{"formula": "In4Ga2P3Sb3", "sg": "C2", "case": "neutral P-on-In antisite (site 2 of 2), 24-atom cell, from the pure elements", "xc": "r2SCAN+SOC", "remark": "doubtful: it includes the strain energy of another functional's geometry", "energy of formation [eV]": 2.28}
{"formula": "VNbTa2O10", "sg": "Amm2, orthorhombic", "case": "neutral O vacancy (Vac_O) (site 2 of 6), 28-atom cell, from the pure elements", "xc": "HSE06", "energy of formation [eV]": 2.95}
{"formula": "GeSi2", "sg": "I41/amd", "case": "neutral H interstitial, 30-atom cell, Ge-rich", "xc": "LDA", "remark": "doubtful: it includes the strain energy of another functional's geometry", "energy of formation [eV]": 1.24}
{"formula": "SnZnAg2S2Te2", "sg": "Fmm2, orthorhombic", "case": "neutral Ag-on-Te antisite defect (AgTe), 32-atom cell, from the pure elements", "xc": "r2SCAN", "energy of formation [eV]": 1.55}
{"formula": "MgRh2In", "sg": "P4/mmm", "case": "neutral In vacancy, 32-atom cell, from the pure elements", "xc": "TM", "remark": "doubtful: it includes the strain energy of another functional's geometry", "energy of formation [eV]": 4.47}
{"formula": "Ga4ZnBa2Ge3", "sg": "P-4m2, tetragonal", "case": "neutral Ga vacancy (VGa) (site 2 of 3), 30-atom cell, from the pure elements", "xc": "HSE06", "remark": "doubtful: it includes the strain energy of another functional's geometry", "energy of formation [eV]": 0.16}
{"formula": "Sr2CuSi", "sg": "R3m", "case": "neutral Sr vacancy (site 2 of 2), 28-atom cell, from the pure elements", "xc": "PET-OMat-S (machine-learned potential)", "energy of formation [eV]": 1.60}
{"formula": "rubidium hexatitanate", "sg": "C2/m, monoclinic", "case": "neutral O vacancy (VO) (site 6 of 7), 42-atom cell, from the pure elements", "xc": "GAM", "remark": "doubtful: it includes the strain energy of another functional's geometry", "energy of formation [eV]": 4.66}
{"formula": "Al2CuPt2MnTi2", "sg": "P-4m2, tetragonal", "case": "neutral Pt vacancy (VPt) (site 2 of 2), 32-atom cell, from the pure elements", "xc": "r2SCAN", "energy of formation [eV]": 3.03}
{"formula": "Ru2LaMgGe2", "sg": "P4mm, tetragonal", "case": "neutral Ge-on-Mg antisite defect (GeMg), 24-atom cell, from the pure elements", "xc": "HSE06", "remark": "doubtful: it includes the strain energy of another functional's geometry", "energy of formation [eV]": 1.03}
{"formula": "La3Ga3Al", "sg": "P-1", "case": "neutral La vacancy (next to 2 Al, 6 Ga and 4 La), 28-atom cell, from the pure elements", "xc": "PBEsol", "energy of formation [eV]": 2.65}
{"formula": "SrBaSi", "sg": "F-43m, cubic", "case": "neutral Sr vacancy (VSr), 24-atom cell, from the pure elements", "xc": "r2SCAN+D4", "energy of formation [eV]": 2.06}
{"formula": "YF3", "sg": "P-3c1", "case": "neutral Li interstitial, 24-atom cell, F-rich", "xc": "r2SCAN", "energy of formation [eV]": 2.50}
{"formula": "AlGa4P2As3", "sg": "P1, triclinic", "case": "neutral Ga vacancy (VGa) (site 3 of 4), 30-atom cell, from the pure elements", "xc": "LDA", "remark": "doubtful: it includes the strain energy of another functional's geometry", "energy of formation [eV]": 3.97}
{"formula": "La4As2TeS", "sg": "Imma, orthorhombic", "case": "neutral Te vacancy (VTe), 32-atom cell, from the pure elements", "xc": "LDA", "energy of formation [eV]": 3.86}
{"formula": "MgZrPdZn", "sg": "F-43m", "case": "neutral Mg vacancy, 32-atom cell, from the pure elements", "xc": "r2SCAN", "energy of formation [eV]": 2.48}
{"formula": "Hg4S2SeTe", "sg": "I-42m", "case": "neutral Te vacancy, 32-atom cell, from the pure elements", "xc": "vdW-DF2", "remark": "doubtful: it includes the strain energy of another functional's geometry", "energy of formation [eV]": 1.41}
{"formula": "SnAg2SrS3Se", "sg": "P1, triclinic", "case": "neutral Ag vacancy (VAg) (site 2 of 2), 32-atom cell, from the pure elements", "xc": "PBEsol+D3", "remark": "doubtful: it includes the strain energy of another functional's geometry", "energy of formation [eV]": 0.41}
{"formula": "FeTaAs", "sg": "Pnma, orthorhombic", "case": "neutral Ta vacancy (VTa), 24-atom cell, from the pure elements", "xc": "r2SCAN", "energy of formation [eV]": 1.10}
{"formula": "In8AgCa2", "sg": "P4/mmm, tetragonal", "case": "neutral native In interstitial (In_i), 44-atom cell, from the pure elements", "xc": "r2SCAN+D4", "remark": "doubtful", "energy of formation [eV]": 0.08}
{"formula": "CrNb5", "sg": "Cmmm, orthorhombic", "case": "neutral Cr vacancy (VCr), 24-atom cell, Cr-rich", "xc": "r2SCAN", "energy of formation [eV]": 1.85}
{"formula": "AlB3N4", "sg": "P-43m, cubic", "case": "neutral native N interstitial (N_i), 32-atom cell, from the pure elements", "xc": "PBEsol+D3(BJ)", "remark": "doubtful: it includes the strain energy of another functional's geometry", "energy of formation [eV]": 4.86}
{"formula": "Sn3AlIr4La2", "sg": "P-4m2, tetragonal", "case": "neutral interstitial H (H_i), 30-atom cell, from the pure elements", "xc": "r2SCAN+rVV10", "remark": "doubtful: it includes the strain energy of another functional's geometry", "energy of formation [eV]": -0.37}
{"formula": "As3Se2", "sg": "R-3m", "case": "neutral As vacancy (3-fold site), 35-atom cell, As-rich", "xc": "r2SCAN+D3(BJ)-ATM", "energy of formation [eV]": 0.66}